TlMnBr3 (Pnma): calculated and measured properties

Density
- calculated, HSEsol: 5.87 g/cm³
- calculated, r2SCAN+U+rVV10: 5.86 g/cm³
- calculated, r2SCAN+U: 5.61 g/cm³
- expt.: 5.73 g/cm³ (NH4CdCl3 type, 298 K, pycnometry)
- expt.: 5.77 g/cm³ (NH4CdCl3 type, X-ray density)